Calculated properties

compound & space group & theory & remark & result \\
\hline
La-Mg-Pd-In compound La3Mg3PdIn2 & P-62m, hexagonal & DFT (r2SCAN) & - & quadrupole coupling size (Mg) 1.37 MHz; highest NQR line (Mg) 0.406 MHz; field gradient Vzz (Pd) -7.60 ×10²¹ V/m²; field gradient's asymmetry (Pd) 0.00; quadrupole coupling size (Pd) 121 MHz; highest NQR line (Pd) 36.4 MHz \\
ScTi5Ru6 & Immm & DFT (r2SCAN) & metallic, and in good metals electrons carry most of the heat & bulk over shear modulus 1.99; longitudinal sound speed 6.54 km/s; transverse sound speed 3.59 km/s; mean sound speed 4.00 km/s; Debye temperature 486 K; minimum lattice thermal conductivity 1.3 W/(m K) \\
Eu-Ga compound EuGa4 & I4/mmm, tetragonal & DFT (r2SCAN) & - & absorption of a small sphere in water (400 to 700 nm) 10 μm²/μm³; absorption of a small sphere in water (700 to 1350 nm) 4.4 μm²/μm³ \\
La-Ru-Pt-Al compound La2RuPt3Al4 & P-4m2, tetragonal & DFT (r2SCAN) & - & calculated band gap 0.0 eV \\
Tl5PS4F2 & Amm2 & r2SCAN+rVV10 & - & electron mass (along b) 0.36 m_e; electron mass (along a) 0.41 m_e; electron mass (along c) 0.90 m_e \\
LaPoF & P6_3/mmc, hexagonal & r2SCAN shifted to the HSE06 gap & - & refractive index at 589 nm (across c) 3.03; refractive index at 589 nm (along c) 3.46 \\
francium thallium vanadium fluoride Fr2TlVF6 & R-3m, rhombohedral & r2SCAN+U shifted to the HSE06 gap & - & refractive index at 589 nm (across c) 1.66; refractive index at 589 nm (along c) 1.65 \\
KGeH2 & P1, triclinic & DFT (r2SCAN) & - & electrons per atom (filled shells, H 1s) 1.1; band centre from the valence band top (filled shells, H 1s) -4.48 eV \\